| compound | symmetry | system | functional | remark | result | expt. |
|---|---|---|---|---|---|---|
| Ga3PAs2 | No. 156 | neutral gallium monovacancy (V_Ga) (site 4 of 6), 36-atom simulation cell, with respect to the elemental phases | PET-OMat-S (machine-learned potential) | - | energy of formation 2.9 eV | - |
| Cd2HgZn2S5 | Cm | - | SevenNet-0 (machine-learned potential) | - | atomic volume 24 Å3/atom | - |
| InGa4Sb5(100) | No. 44 | d_slab = 4.4 Å | DFT (r2SCAN) | - | ionization energy 5.0 eV | - |
| ZnS | No. 156 | iridium incorporated on the zinc sublattice (Ir_Zn) (site 5 of 8), 1-in-24 replacement | ωB97X | doubtful: the moment doesn't fit the electron count, so bands are partly filled on this k-mesh | calculated largest Eg near the Fermi energy 0.424 eV; calculated occupied-unoccupied gap 0.000 eV; cell spin magnetic moment 2 μB; largest local magnetic moment (spin contribution) 1.468 μB | undoped ZnS (phase not stated): band gap 3.54 eV (300 K, direct) |
| MnNiN2 | No. 122 | zinc incorporated on the nickel sublattice (Zn_Ni), 1-in-8 replacement | hybrid DFT (HSE06) | - | N(E) within ~0.4 eV of EF 0.478 states/eV per atom | - |
| Cs2OsO2F4(010) | No. 12 | d_slab = 9.5 Å | vdW-DF-cx | - | CBM depth below vacuum 3.8 eV | - |
| CrPdPt3 | No. 8 | - | DFT (PBEsol) | - | atomic volume 14 Å3/atom | - |
| Ca3IrIn3Ge2(10-10) | No. 189 | d_slab = 12.6 Å | optB88-vdW | - | N(E) within ~0.2 eV of EF 0.613 states/eV per atom | - |
| Mg6ZnIn2(10-10) | No. 189 | d_slab = 7.0 Å | PET-OMat-S (machine-learned potential) | - | surface energy per unit area 0.6 J/m^2 | - |
| Sr2MgIr4Ge3 | P-4m2 | neutral C interstitial, 30-atom cell, from the pure elements | DFT (LDA) | doubtful: it includes the strain energy of another functional's geometry | energy of formation 1.4 eV | - |
| BaIrPtS4O2 | No. 5 | - | DFT (r2SCAN) | - | E_form -0.8 eV atom⁻¹ | - |
| LiCuAlGaSe4 | No. 82 | - | hybrid DFT (HSE06) | - | E_form -0.9 eV atom⁻¹ | - |